First-principles data

- hydroxylated (0001) surface of α-Al2O3 with a bridging OH density of 15.3 nm⁻², etch step *Al + *OH + HCl(g) + H2O(g) → *Al-Cl + H2O(g) + H2O(g) (HCl turning OH into H2O, with H2O as the proton's relay), 1.37 nm² surface cell: r2SCAN+rVV10 length of the new Al-Cl bond in the product 2.43 Å